Relaxed structures from a DFT study of these cases:
- bis(ethylcyclopentadienyl)manganese adsorbed on bare TiN(100)
- the reaction Mn(EtCp)2 → Mn(EtCp)* + EtCp* (Mn(EtCp)2 = bis(ethylcyclopentadienyl)manganese) on bare TiN(100)
- the reaction Mn(EtCp)2 → C14H17Mn* + H* (by C-H scission, on the surface's metal atoms; Mn(EtCp)2 = bis(ethylcyclopentadienyl)manganese) on bare TiN(100)

They can include metastable forms and reference structures, such as a clean host or a free molecule. Learned potentials proposed many of the starting structures, and made any amorphous part.

A slab (C14H18MnN52Ti52, net moment 3.4 μB), relaxed in r2SCAN+rVV10 with the first 52 atoms held:
137
Lattice="10.77 0 0 0 10.77 0 0 0 30" pbc="T T F"
N 0 0 6
Ti 2.071 0.414 6
N 4.142 0.828 6
Ti 6.214 1.243 6
N 8.285 1.657 6
Ti 10.356 2.071 6
N 1.657 2.485 6
Ti 3.728 2.9 6
N 5.799 3.314 6
Ti 7.87 3.728 6
N 9.942 4.142 6
Ti 1.243 4.557 6
N 3.314 4.971 6
Ti 5.385 5.385 6
N 7.456 5.799 6
Ti 9.527 6.214 6
N 0.828 6.628 6
Ti 2.9 7.042 6
N 4.971 7.456 6
Ti 7.042 7.87 6
N 9.113 8.285 6
Ti 0.414 8.699 6
N 2.485 9.113 6
Ti 4.557 9.527 6
N 6.628 9.942 6
Ti 8.699 10.356 6
Ti 0 0 8.112
N 2.071 0.414 8.112
Ti 4.142 0.828 8.112
N 6.214 1.243 8.112
Ti 8.285 1.657 8.112
N 10.356 2.071 8.112
Ti 1.657 2.485 8.112
N 3.728 2.9 8.112
Ti 5.799 3.314 8.112
N 7.87 3.728 8.112
Ti 9.942 4.142 8.112
N 1.243 4.557 8.112
Ti 3.314 4.971 8.112
N 5.385 5.385 8.112
Ti 7.456 5.799 8.112
N 9.527 6.214 8.112
Ti 0.828 6.628 8.112
N 2.9 7.042 8.112
Ti 4.971 7.456 8.112
N 7.042 7.87 8.112
Ti 9.113 8.285 8.112
N 0.414 8.699 8.112
Ti 2.485 9.113 8.112
N 4.557 9.527 8.112
Ti 6.628 9.942 8.112
N 8.699 10.356 8.112
Ti 2.056 0.401 10.226
N 4.141 0.827 10.235
Ti 6.218 1.244 10.217
N 8.286 1.656 10.239
Ti 10.353 2.071 10.239
N 1.655 2.485 10.234
Ti 3.728 2.9 10.216
N 5.803 3.315 10.233
Ti 7.885 3.736 10.225
Ti 1.224 4.563 10.221
N 3.312 4.971 10.238
Ti 5.39 5.386 10.218
N 7.459 5.8 10.243
Ti 9.533 6.219 10.221
Ti 2.887 7.043 10.241
N 4.969 7.455 10.241
Ti 7.045 7.868 10.221
Ti 4.549 9.523 10.229
N 6.628 9.942 10.242
Ti 8.716 10.349 10.231
N 10.769 10.767 10.249
N 9.94 4.143 10.253
N 0.825 6.629 10.26
N 9.117 8.287 10.258
Ti 0.406 8.693 10.299
N 2.48 9.107 10.253
Ti 4.146 0.841 12.225
Ti 8.274 1.656 12.228
Ti 1.667 2.498 12.218
Ti 5.799 3.313 12.225
Ti 3.329 4.97 12.228
Ti 7.463 5.788 12.248
Ti 4.978 7.443 12.239
Ti 6.61 9.95 12.236
Ti 0 0.039 12.294
N 2.084 0.426 12.345
Ti 9.926 4.147 12.333
N 1.269 4.538 12.326
N 9.515 6.209 12.308
Ti 0.821 6.559 12.307
Ti 9.039 8.275 12.308
Ti 2.541 9.116 12.259
N 6.212 1.246 12.386
N 10.356 2.077 12.384
N 3.732 2.898 12.387
N 7.855 3.72 12.351
N 5.384 5.38 12.379
N 2.909 7.029 12.403
N 7.03 7.869 12.394
N 0.425 8.698 12.418
N 4.558 9.531 12.406
N 8.678 10.368 12.373
H 0.139 1.006 14.44
Mn 0.115 8.527 14.375
H 6.793 4.533 14.638
H 9.481 3.316 14.836
C 9.653 4.386 14.894
H 1.097 4.493 14.882
H 2.542 10.617 14.883
C 0.325 0.094 15.002
C 0.145 4.996 14.964
H 6.443 7.042 15.013
C 8.667 5.358 15.272
C 10.744 6.357 15.335
C 1.597 10.306 15.307
C 7.212 5.068 15.503
C 9.331 6.544 15.56
C 6.355 6.291 15.806
C 10.133 10.211 15.823
H 5.303 6.014 15.899
H 0.765 6.878 15.865
H 8.861 7.441 15.937
H 9.078 10.441 15.863
H 2.847 7.716 16.198
H 7.125 4.353 16.331
C 1.433 9.326 16.313
C 0.052 9.285 16.641
H 6.66 6.766 16.741
C 2.537 8.496 16.907
H 3.418 9.134 17.033
H 10.369 8.633 17.373
H 1.348 7.146 18.132
C 2.178 7.847 18.239
H 3.028 7.292 18.639
H 1.886 8.6 18.973

A slab (C14H18MnN52Ti52, net moment 0.7 μB), relaxed in r2SCAN+rVV10 with the first 52 atoms held:
137
Lattice="10.77 0 0 0 10.77 0 0 0 30" pbc="T T F"
N 0 0 6
Ti 2.071 0.414 6
N 4.142 0.828 6
Ti 6.214 1.243 6
N 8.285 1.657 6
Ti 10.356 2.071 6
N 1.657 2.485 6
Ti 3.728 2.9 6
N 5.799 3.314 6
Ti 7.87 3.728 6
N 9.942 4.142 6
Ti 1.243 4.557 6
N 3.314 4.971 6
Ti 5.385 5.385 6
N 7.456 5.799 6
Ti 9.527 6.214 6
N 0.828 6.628 6
Ti 2.9 7.042 6
N 4.971 7.456 6
Ti 7.042 7.87 6
N 9.113 8.285 6
Ti 0.414 8.699 6
N 2.485 9.113 6
Ti 4.557 9.527 6
N 6.628 9.942 6
Ti 8.699 10.356 6
Ti 0 0 8.112
N 2.071 0.414 8.112
Ti 4.142 0.828 8.112
N 6.214 1.243 8.112
Ti 8.285 1.657 8.112
N 10.356 2.071 8.112
Ti 1.657 2.485 8.112
N 3.728 2.9 8.112
Ti 5.799 3.314 8.112
N 7.87 3.728 8.112
Ti 9.942 4.142 8.112
N 1.243 4.557 8.112
Ti 3.314 4.971 8.112
N 5.385 5.385 8.112
Ti 7.456 5.799 8.112
N 9.527 6.214 8.112
Ti 0.828 6.628 8.112
N 2.9 7.042 8.112
Ti 4.971 7.456 8.112
N 7.042 7.87 8.112
Ti 9.113 8.285 8.112
N 0.414 8.699 8.112
Ti 2.485 9.113 8.112
N 4.557 9.527 8.112
Ti 6.628 9.942 8.112
N 8.699 10.356 8.112
Ti 2.065 0.409 10.231
N 4.143 0.828 10.24
Ti 6.219 1.242 10.225
N 8.288 1.656 10.245
Ti 10.361 2.063 10.241
N 1.658 2.484 10.242
Ti 3.727 2.9 10.227
N 5.8 3.314 10.243
Ti 7.873 3.728 10.228
N 9.943 4.141 10.244
Ti 1.243 4.554 10.226
N 3.313 4.973 10.242
Ti 5.385 5.389 10.231
N 7.456 5.8 10.243
Ti 9.526 6.214 10.228
N 0.828 6.628 10.242
Ti 2.899 7.05 10.235
N 4.969 7.457 10.243
Ti 7.037 7.872 10.228
N 9.112 8.284 10.243
Ti 0.418 8.706 10.216
N 2.484 9.114 10.243
Ti 4.548 9.524 10.235
N 6.628 9.942 10.244
Ti 8.709 10.356 10.235
N 0.001 10.769 10.24
Ti 4.149 0.832 12.23
Ti 8.288 1.656 12.242
Ti 1.662 2.49 12.244
Ti 5.8 3.316 12.238
Ti 9.944 4.143 12.24
Ti 3.314 4.974 12.238
Ti 7.456 5.802 12.239
Ti 0.824 6.629 12.237
Ti 4.967 7.46 12.245
Ti 9.116 8.283 12.241
Ti 6.631 9.941 12.239
N 2.082 0.43 12.343
N 0.405 8.679 12.308
Ti 2.471 9.112 12.273
Ti 0.003 10.757 12.271
N 6.216 1.245 12.392
N 10.359 2.074 12.403
N 3.733 2.902 12.389
N 7.871 3.729 12.393
N 1.244 4.558 12.393
N 5.385 5.386 12.395
N 9.526 6.212 12.392
N 2.897 7.041 12.383
N 7.04 7.871 12.394
N 4.557 9.534 12.396
N 8.695 10.353 12.391
H 0.369 0.464 14.555
H 2.79 9.959 14.651
H 4.359 8.207 14.869
C 1.831 9.528 14.919
C 0.549 10.207 14.869
H 2.119 1.729 15.004
H 2.591 6.436 14.984
H 1.84 3.478 15.171
C 10.346 9.328 15.446
C 1.632 8.248 15.537
H 9.291 9.536 15.557
C 2.078 2.561 15.717
C 2.666 7.192 15.78
C 4.095 7.718 15.815
C 0.247 8.137 15.842
H 4.807 6.908 15.985
H 3.085 2.677 16.125
H 10.56 7.295 16.343
H 0.042 2.305 16.377
H 4.22 8.463 16.604
H 2.432 6.677 16.716
C 1.048 2.298 16.811
Mn 1.069 9.877 16.783
H 3.425 0.55 17.365
H 1.071 3.134 17.523
C 1.236 1.011 17.561
C 2.456 0.287 17.766
C 0.212 0.305 18.269
H 9.939 0.584 18.304
C 2.175 9.921 18.582
H 2.887 9.175 18.902
C 0.792 9.938 18.893
H 0.263 9.193 19.469

A slab (C14H18MnN52Ti52, net moment 4.8 μB), relaxed in r2SCAN+rVV10 with the first 52 atoms held:
137
Lattice="10.77 0 0 0 10.77 0 0 0 30" pbc="T T F"
N 0 0 6
Ti 2.071 0.414 6
N 4.142 0.828 6
Ti 6.214 1.243 6
N 8.285 1.657 6
Ti 10.356 2.071 6
N 1.657 2.485 6
Ti 3.728 2.9 6
N 5.799 3.314 6
Ti 7.87 3.728 6
N 9.942 4.142 6
Ti 1.243 4.557 6
N 3.314 4.971 6
Ti 5.385 5.385 6
N 7.456 5.799 6
Ti 9.527 6.214 6
N 0.828 6.628 6
Ti 2.9 7.042 6
N 4.971 7.456 6
Ti 7.042 7.87 6
N 9.113 8.285 6
Ti 0.414 8.699 6
N 2.485 9.113 6
Ti 4.557 9.527 6
N 6.628 9.942 6
Ti 8.699 10.356 6
Ti 0 0 8.112
N 2.071 0.414 8.112
Ti 4.142 0.828 8.112
N 6.214 1.243 8.112
Ti 8.285 1.657 8.112
N 10.356 2.071 8.112
Ti 1.657 2.485 8.112
N 3.728 2.9 8.112
Ti 5.799 3.314 8.112
N 7.87 3.728 8.112
Ti 9.942 4.142 8.112
N 1.243 4.557 8.112
Ti 3.314 4.971 8.112
N 5.385 5.385 8.112
Ti 7.456 5.799 8.112
N 9.527 6.214 8.112
Ti 0.828 6.628 8.112
N 2.9 7.042 8.112
Ti 4.971 7.456 8.112
N 7.042 7.87 8.112
Ti 9.113 8.285 8.112
N 0.414 8.699 8.112
Ti 2.485 9.113 8.112
N 4.557 9.527 8.112
Ti 6.628 9.942 8.112
N 8.699 10.356 8.112
N -0.001 0 10.242
Ti 2.071 0.417 10.227
N 4.143 0.832 10.245
Ti 6.213 1.252 10.235
N 8.285 1.656 10.242
Ti 10.354 2.07 10.228
N 1.659 2.486 10.244
Ti 3.737 2.904 10.241
N 5.8 3.315 10.239
Ti 7.863 3.73 10.215
N 9.942 4.141 10.241
Ti 1.247 4.556 10.226
N 3.315 4.971 10.24
Ti 5.387 5.378 10.235
N 7.456 5.798 10.242
Ti 9.522 6.213 10.233
N 0.827 6.627 10.241
Ti 2.9 7.04 10.228
N 4.971 7.456 10.241
Ti 7.044 7.863 10.232
N 9.112 8.283 10.242
Ti 0.412 8.699 10.229
N 2.485 9.114 10.242
Ti 4.558 9.532 10.224
N 6.628 9.942 10.244
Ti 8.698 10.353 10.229
Ti 10.768 0 12.239
Ti 4.142 0.83 12.24
Ti 8.287 1.66 12.241
Ti 1.656 2.485 12.239
Ti 9.94 4.137 12.233
Ti 3.31 4.975 12.243
Ti 0.826 6.629 12.235
Ti 4.969 7.462 12.231
Ti 9.11 8.282 12.241
Ti 2.484 9.114 12.238
Ti 6.628 9.943 12.238
Ti 5.816 3.316 12.27
N 7.889 3.724 12.318
Ti 7.456 5.786 12.259
N 2.071 0.415 12.395
N 6.215 1.237 12.389
N 10.358 2.07 12.395
N 3.726 2.901 12.408
N 1.24 4.557 12.392
N 5.373 5.396 12.357
N 9.527 6.211 12.389
N 2.897 7.046 12.391
N 7.037 7.871 12.401
N 0.413 8.698 12.397
N 4.555 9.529 12.393
N 8.699 10.353 12.397
H 5.231 3.587 14.66
C 6.282 3.738 14.886
H 2.2 4.969 14.885
H 10.054 5.749 14.95
H 6.475 5.967 14.872
H 8.284 7.52 14.924
C 6.94 5.001 15.02
H 3.913 5.422 15.028
H 6.992 1.668 15.297
C 7.19 2.731 15.29
C 8.252 4.777 15.508
C 2.997 5.211 15.593
C 8.401 3.367 15.679
C 9.316 5.804 15.762
C 8.797 7.232 15.848
H 9.308 2.867 15.993
H 3.395 3.14 16.031
H 9.616 7.934 16.009
H 2.715 6.139 16.096
C 3.2 4.068 16.582
H 9.859 5.545 16.678
H 8.08 7.348 16.666
H 2.256 3.892 17.113
Mn 6.758 4.005 17.204
H 4.757 6.459 17.422
C 4.29 4.288 17.59
C 4.941 5.507 17.898
H 4.575 2.24 18.421
C 4.863 3.283 18.41
C 5.91 5.267 18.906
C 5.861 3.88 19.233
H 6.536 6.009 19.38
H 6.427 3.387 20.011

A slab (C14H18MnN52Ti52, net moment 3.6 μB), relaxed in r2SCAN+rVV10 with the first 52 atoms held:
137
Lattice="10.77 0 0 0 10.77 0 0 0 30" pbc="T T F"
N 0 0 6
Ti 2.071 0.414 6
N 4.142 0.828 6
Ti 6.214 1.243 6
N 8.285 1.657 6
Ti 10.356 2.071 6
N 1.657 2.485 6
Ti 3.728 2.9 6
N 5.799 3.314 6
Ti 7.87 3.728 6
N 9.942 4.142 6
Ti 1.243 4.557 6
N 3.314 4.971 6
Ti 5.385 5.385 6
N 7.456 5.799 6
Ti 9.527 6.214 6
N 0.828 6.628 6
Ti 2.9 7.042 6
N 4.971 7.456 6
Ti 7.042 7.87 6
N 9.113 8.285 6
Ti 0.414 8.699 6
N 2.485 9.113 6
Ti 4.557 9.527 6
N 6.628 9.942 6
Ti 8.699 10.356 6
Ti 0 0 8.112
N 2.071 0.414 8.112
Ti 4.142 0.828 8.112
N 6.214 1.243 8.112
Ti 8.285 1.657 8.112
N 10.356 2.071 8.112
Ti 1.657 2.485 8.112
N 3.728 2.9 8.112
Ti 5.799 3.314 8.112
N 7.87 3.728 8.112
Ti 9.942 4.142 8.112
N 1.243 4.557 8.112
Ti 3.314 4.971 8.112
N 5.385 5.385 8.112
Ti 7.456 5.799 8.112
N 9.527 6.214 8.112
Ti 0.828 6.628 8.112
N 2.9 7.042 8.112
Ti 4.971 7.456 8.112
N 7.042 7.87 8.112
Ti 9.113 8.285 8.112
N 0.414 8.699 8.112
Ti 2.485 9.113 8.112
N 4.557 9.527 8.112
Ti 6.628 9.942 8.112
N 8.699 10.356 8.112
N 0 0 10.242
Ti 2.073 0.422 10.22
N 4.14 0.832 10.238
Ti 6.204 1.243 10.221
N 8.284 1.657 10.234
Ti 10.365 2.091 10.231
Ti 3.709 2.913 10.228
N 5.797 3.314 10.234
Ti 7.887 3.734 10.228
N 9.947 4.142 10.249
Ti 5.373 5.38 10.231
N 7.456 5.798 10.237
Ti 9.538 6.194 10.236
Ti 2.9 7.024 10.228
N 4.972 7.455 10.233
Ti 7.048 7.865 10.222
N 9.116 8.279 10.238
Ti 0.416 8.691 10.227
N 2.486 9.111 10.238
Ti 4.557 9.528 10.223
N 6.628 9.94 10.236
Ti 8.698 10.355 10.218
N 1.653 2.492 10.264
Ti 1.24 4.547 10.31
N 3.31 4.969 10.263
N 0.831 6.621 10.256
Ti 4.156 0.822 12.243
Ti 8.278 1.631 12.221
Ti 5.797 3.301 12.226
Ti 7.451 5.81 12.244
Ti 4.977 7.475 12.221
Ti 9.107 8.284 12.233
Ti 2.493 9.123 12.229
Ti 6.629 9.939 12.231
Ti 10.762 10.754 12.235
Ti 1.674 2.427 12.31
N 7.839 3.719 12.33
Ti 9.899 4.139 12.326
Ti 3.345 4.987 12.343
N 5.401 5.39 12.349
Ti 0.829 6.671 12.259
N 2.909 7.062 12.349
N 2.072 0.406 12.397
N 6.214 1.237 12.381
N 10.341 2.042 12.351
N 3.739 2.889 12.352
N 9.523 6.222 12.369
N 7.044 7.875 12.385
N 0.417 8.699 12.401
N 4.56 9.527 12.389
N 8.697 10.351 12.384
N 1.241 4.568 12.475
H 8.945 3.427 14.088
H 4.493 5.806 14.425
Mn 1.072 4.158 14.502
H 5.347 3.32 14.594
H 7.426 5.476 14.606
H 3.531 1.479 14.704
C 9.606 3.781 14.882
C 3.625 5.391 14.92
H 8.719 6.646 14.868
H 2.248 7.141 15.126
H 5.131 0.982 15.335
H 10.676 1.848 15.347
C 8.131 5.867 15.371
C 2.494 6.121 15.386
C 4.283 1.654 15.484
C 4.728 3.111 15.482
C 3.622 4.117 15.55
C 10.282 2.791 15.708
C 9.018 4.738 15.793
H 6.657 7.279 16.09
H 5.412 3.274 16.325
C 1.797 5.309 16.298
H 3.81 1.388 16.432
C 2.483 4.055 16.377
C 7.303 6.492 16.484
H 0.91 5.578 16.853
H 2.206 3.232 17.018
C 10.138 3.179 17.035
H 6.672 5.748 16.972
C 9.366 4.368 17.084
H 7.948 6.937 17.244
H 10.556 2.67 17.894
H 9.103 4.899 17.989

A slab (C14H18MnN52Ti52, net moment 4.8 μB), relaxed in r2SCAN+rVV10 with the first 52 atoms held:
137
Lattice="10.77 0 0 0 10.77 0 0 0 30" pbc="T T F"
N 0 0 6
Ti 2.071 0.414 6
N 4.142 0.828 6
Ti 6.214 1.243 6
N 8.285 1.657 6
Ti 10.356 2.071 6
N 1.657 2.485 6
Ti 3.728 2.9 6
N 5.799 3.314 6
Ti 7.87 3.728 6
N 9.942 4.142 6
Ti 1.243 4.557 6
N 3.314 4.971 6
Ti 5.385 5.385 6
N 7.456 5.799 6
Ti 9.527 6.214 6
N 0.828 6.628 6
Ti 2.9 7.042 6
N 4.971 7.456 6
Ti 7.042 7.87 6
N 9.113 8.285 6
Ti 0.414 8.699 6
N 2.485 9.113 6
Ti 4.557 9.527 6
N 6.628 9.942 6
Ti 8.699 10.356 6
Ti 0 0 8.112
N 2.071 0.414 8.112
Ti 4.142 0.828 8.112
N 6.214 1.243 8.112
Ti 8.285 1.657 8.112
N 10.356 2.071 8.112
Ti 1.657 2.485 8.112
N 3.728 2.9 8.112
Ti 5.799 3.314 8.112
N 7.87 3.728 8.112
Ti 9.942 4.142 8.112
N 1.243 4.557 8.112
Ti 3.314 4.971 8.112
N 5.385 5.385 8.112
Ti 7.456 5.799 8.112
N 9.527 6.214 8.112
Ti 0.828 6.628 8.112
N 2.9 7.042 8.112
Ti 4.971 7.456 8.112
N 7.042 7.87 8.112
Ti 9.113 8.285 8.112
N 0.414 8.699 8.112
Ti 2.485 9.113 8.112
N 4.557 9.527 8.112
Ti 6.628 9.942 8.112
N 8.699 10.356 8.112
N -0.001 -0.001 10.242
Ti 2.072 0.416 10.228
N 4.144 0.83 10.244
Ti 6.214 1.248 10.233
N 8.285 1.656 10.242
Ti 10.355 2.069 10.227
N 1.658 2.486 10.242
Ti 3.733 2.901 10.233
N 5.8 3.315 10.241
Ti 7.867 3.735 10.221
N 9.941 4.141 10.241
Ti 1.241 4.555 10.224
N 3.315 4.971 10.241
Ti 5.394 5.384 10.233
N 7.456 5.799 10.243
Ti 9.517 6.213 10.232
N 0.827 6.627 10.24
Ti 2.902 7.043 10.225
N 4.972 7.457 10.241
Ti 7.045 7.861 10.24
N 9.112 8.283 10.24
Ti 0.411 8.698 10.23
N 2.486 9.114 10.242
Ti 4.559 9.531 10.227
N 6.629 9.941 10.245
Ti 8.698 10.351 10.228
Ti -0.001 0 12.238
Ti 4.143 0.832 12.241
Ti 8.286 1.658 12.238
Ti 1.657 2.488 12.239
Ti 9.939 4.135 12.237
Ti 3.31 4.971 12.232
Ti 0.829 6.626 12.232
Ti 4.966 7.459 12.237
Ti 9.115 8.284 12.242
Ti 2.485 9.114 12.236
Ti 6.628 9.944 12.24
Ti 5.81 3.316 12.252
N 7.882 3.72 12.337
Ti 7.459 5.785 12.28
N 2.072 0.415 12.394
N 6.216 1.242 12.4
N 10.357 2.069 12.394
N 3.727 2.902 12.403
N 1.242 4.557 12.397
N 5.372 5.392 12.363
N 9.531 6.212 12.365
N 2.897 7.043 12.385
N 7.038 7.874 12.4
N 0.415 8.697 12.397
N 4.554 9.529 12.395
N 8.7 10.355 12.396
H 8.738 7.845 14.732
H 5.456 4.207 14.815
H 10.466 5.965 14.759
H 6.923 6.472 14.771
C 6.511 4.284 15.049
C 7.299 5.478 14.98
H 4.725 6.68 15.085
H 3.198 7.539 15.264
C 8.615 5.175 15.437
C 7.344 3.245 15.524
H 7.058 2.21 15.649
C 9.762 6.13 15.588
C 9.355 7.597 15.604
H 10.229 8.25 15.595
C 8.636 3.794 15.762
C 4.126 7.281 15.778
H 4.668 8.208 15.976
H 9.499 3.247 16.118
H 10.317 5.889 16.5
H 8.752 7.832 16.485
H 3.304 5.581 16.818
C 3.84 6.505 17.062
Mn 7.033 4.769 17.254
H 6.431 7.879 17.557
H 3.147 7.094 17.676
C 5.044 6.167 17.89
C 6.217 6.944 18.055
C 5.185 5.014 18.701
H 4.451 4.227 18.805
C 7.08 6.285 18.969
H 8.032 6.651 19.326
C 6.438 5.079 19.378
H 6.801 4.381 20.118

A slab (C14H18MnN52Ti52, net moment 1.4 μB), relaxed in r2SCAN+rVV10 with the first 52 atoms held:
137
Lattice="10.77 0 0 0 10.77 0 0 0 30" pbc="T T F"
N 0 0 6
Ti 2.071 0.414 6
N 4.142 0.828 6
Ti 6.214 1.243 6
N 8.285 1.657 6
Ti 10.356 2.071 6
N 1.657 2.485 6
Ti 3.728 2.9 6
N 5.799 3.314 6
Ti 7.87 3.728 6
N 9.942 4.142 6
Ti 1.243 4.557 6
N 3.314 4.971 6
Ti 5.385 5.385 6
N 7.456 5.799 6
Ti 9.527 6.214 6
N 0.828 6.628 6
Ti 2.9 7.042 6
N 4.971 7.456 6
Ti 7.042 7.87 6
N 9.113 8.285 6
Ti 0.414 8.699 6
N 2.485 9.113 6
Ti 4.557 9.527 6
N 6.628 9.942 6
Ti 8.699 10.356 6
Ti 0 0 8.112
N 2.071 0.414 8.112
Ti 4.142 0.828 8.112
N 6.214 1.243 8.112
Ti 8.285 1.657 8.112
N 10.356 2.071 8.112
Ti 1.657 2.485 8.112
N 3.728 2.9 8.112
Ti 5.799 3.314 8.112
N 7.87 3.728 8.112
Ti 9.942 4.142 8.112
N 1.243 4.557 8.112
Ti 3.314 4.971 8.112
N 5.385 5.385 8.112
Ti 7.456 5.799 8.112
N 9.527 6.214 8.112
Ti 0.828 6.628 8.112
N 2.9 7.042 8.112
Ti 4.971 7.456 8.112
N 7.042 7.87 8.112
Ti 9.113 8.285 8.112
N 0.414 8.699 8.112
Ti 2.485 9.113 8.112
N 4.557 9.527 8.112
Ti 6.628 9.942 8.112
N 8.699 10.356 8.112
Ti 2.063 0.407 10.227
N 4.144 0.831 10.242
Ti 6.225 1.255 10.231
Ti 10.342 2.077 10.228
N 1.656 2.483 10.244
Ti 3.734 2.902 10.225
N 5.799 3.315 10.247
Ti 7.871 3.728 10.189
Ti 1.234 4.552 10.221
N 3.314 4.971 10.242
Ti 5.391 5.378 10.234
Ti 9.528 6.209 10.235
Ti 2.894 7.046 10.229
N 4.973 7.454 10.244
Ti 7.046 7.864 10.221
Ti 4.56 9.53 10.218
N 6.631 9.944 10.244
Ti 8.704 10.357 10.232
N 10.767 0.003 10.261
N 8.285 1.657 10.253
N 9.939 4.141 10.252
N 7.456 5.798 10.251
N 0.828 6.623 10.257
N 9.11 8.282 10.261
Ti 0.411 8.697 10.291
N 2.488 9.114 10.257
Ti 4.151 0.847 12.236
Ti 1.66 2.489 12.235
N 7.854 3.725 12.21
Ti 3.326 4.963 12.239
Ti 4.983 7.447 12.237
Ti 6.63 9.954 12.236
Ti 10.753 0.043 12.308
Ti 8.273 1.686 12.304
Ti 5.82 3.323 12.279
Ti 9.906 4.133 12.302
Ti 7.457 5.767 12.288
N 9.52 6.201 12.346
Ti 0.832 6.573 12.303
Ti 9.064 8.266 12.309
N 0.415 8.696 12.27
Ti 2.535 9.126 12.305
N 2.087 0.434 12.365
N 6.21 1.238 12.354
N 10.368 2.066 12.371
N 3.73 2.899 12.396
N 1.24 4.549 12.393
N 5.375 5.391 12.37
N 2.92 7.027 12.361
N 7.04 7.869 12.405
N 4.562 9.531 12.4
N 8.681 10.371 12.377
Mn 0.461 8.685 14.052
C 9.078 3.845 14.793
H 1.974 5.407 14.801
C 8.414 2.588 14.874
H 10.154 3.996 14.872
C 8.092 4.857 14.875
H 8.287 5.923 14.941
H 8.896 1.624 15.012
H 5.022 2.047 15
C 7.024 2.825 15.024
C 6.833 4.227 15.001
H 6.281 0.825 15.053
H 5.888 4.734 15.15
H 3.486 7.432 15.141
C 6.001 1.81 15.441
H 3.445 5.037 15.721
C 2.511 5.604 15.735
H 2.471 9.993 15.721
H 10.697 0.125 15.821
C 1.58 9.382 15.768
C 0.233 9.86 15.793
C 2.782 7.092 15.91
C 0.207 7.557 15.926
C 1.563 7.963 15.866
C 10.147 8.717 15.885
H 10.626 6.537 15.985
H 9.071 8.729 15.969
H 1.9 5.208 16.549
H 3.285 7.255 16.871
C 5.857 1.738 16.963
H 5.119 0.988 17.255
H 6.812 1.481 17.426
H 5.543 2.702 17.367

A slab (C14H18MnN52Ti52, net moment 1.5 μB), relaxed in r2SCAN+rVV10 with the first 52 atoms held:
137
Lattice="10.77 0 0 0 10.77 0 0 0 30" pbc="T T F"
N 0 0 6
Ti 2.071 0.414 6
N 4.142 0.828 6
Ti 6.214 1.243 6
N 8.285 1.657 6
Ti 10.356 2.071 6
N 1.657 2.485 6
Ti 3.728 2.9 6
N 5.799 3.314 6
Ti 7.87 3.728 6
N 9.942 4.142 6
Ti 1.243 4.557 6
N 3.314 4.971 6
Ti 5.385 5.385 6
N 7.456 5.799 6
Ti 9.527 6.214 6
N 0.828 6.628 6
Ti 2.9 7.042 6
N 4.971 7.456 6
Ti 7.042 7.87 6
N 9.113 8.285 6
Ti 0.414 8.699 6
N 2.485 9.113 6
Ti 4.557 9.527 6
N 6.628 9.942 6
Ti 8.699 10.356 6
Ti 0 0 8.112
N 2.071 0.414 8.112
Ti 4.142 0.828 8.112
N 6.214 1.243 8.112
Ti 8.285 1.657 8.112
N 10.356 2.071 8.112
Ti 1.657 2.485 8.112
N 3.728 2.9 8.112
Ti 5.799 3.314 8.112
N 7.87 3.728 8.112
Ti 9.942 4.142 8.112
N 1.243 4.557 8.112
Ti 3.314 4.971 8.112
N 5.385 5.385 8.112
Ti 7.456 5.799 8.112
N 9.527 6.214 8.112
Ti 0.828 6.628 8.112
N 2.9 7.042 8.112
Ti 4.971 7.456 8.112
N 7.042 7.87 8.112
Ti 9.113 8.285 8.112
N 0.414 8.699 8.112
Ti 2.485 9.113 8.112
N 4.557 9.527 8.112
Ti 6.628 9.942 8.112
N 8.699 10.356 8.112
Ti 2.058 0.414 10.228
N 4.139 0.83 10.239
Ti 6.211 1.247 10.217
N 8.286 1.658 10.238
Ti 10.367 2.081 10.218
N 1.656 2.488 10.249
Ti 3.713 2.903 10.227
N 5.797 3.314 10.237
Ti 7.876 3.736 10.224
Ti 1.241 4.556 10.196
N 3.312 4.972 10.249
Ti 5.381 5.38 10.232
N 7.458 5.799 10.244
Ti 9.539 6.215 10.241
Ti 2.89 7.041 10.239
N 4.971 7.452 10.246
Ti 7.045 7.864 10.227
Ti 4.555 9.524 10.216
N 6.629 9.941 10.242
Ti 8.712 10.348 10.226
N -0.001 0 10.253
N 9.941 4.144 10.253
N 0.83 6.626 10.269
N 9.115 8.282 10.266
Ti 0.417 8.692 10.302
N 2.486 9.112 10.257
Ti 4.143 0.842 12.227
Ti 8.27 1.661 12.223
Ti 5.793 3.315 12.23
N 1.231 4.555 12.227
Ti 7.459 5.782 12.245
Ti 4.979 7.44 12.243
Ti 6.623 9.949 12.235
Ti 10.758 0.057 12.307
N 2.088 0.446 12.341
N 10.338 2.057 12.337
Ti 1.66 2.518 12.323
Ti 9.96 4.135 12.299
Ti 3.302 4.96 12.274
Ti 0.844 6.57 12.34
Ti 9.068 8.274 12.305
N 0.418 8.694 12.307
Ti 2.543 9.118 12.306
N 6.213 1.244 12.386
N 3.741 2.893 12.365
N 7.867 3.72 12.371
N 5.386 5.378 12.398
N 9.517 6.203 12.369
N 2.92 7.033 12.375
N 7.04 7.868 12.405
N 4.562 9.531 12.397
N 8.677 10.369 12.367
Mn 0.551 8.965 14.091
C 1.458 3.137 14.741
H 8.032 4.492 14.653
H 1.829 2.125 14.852
C 0.09 3.524 14.905
C 2.237 4.314 14.879
H 3.323 4.351 14.92
H 10.025 2.843 15.006
H 9.482 6.595 14.991
H 2.525 0.179 15.068
C 0.028 4.909 15.126
C 1.368 5.397 15.07
H 10.664 0.807 15.205
H 1.664 6.421 15.232
H 3.365 7.513 15.338
C 1.728 10.306 15.412
C 0.335 10.616 15.426
C 8.288 4.912 15.63
C 9.599 5.686 15.594
H 4.034 9.057 15.813
H 7.469 5.561 15.95
C 1.923 8.998 15.911
C 10.426 9.47 15.955
C 3.257 8.328 16.065
C 0.643 8.483 16.243
H 9.369 9.393 16.16
H 8.337 4.075 16.331
H 9.804 6.036 16.612
H 0.453 7.513 16.669
C 3.488 7.777 17.471
H 4.48 7.33 17.555
H 2.754 7.006 17.712
H 3.402 8.568 18.218
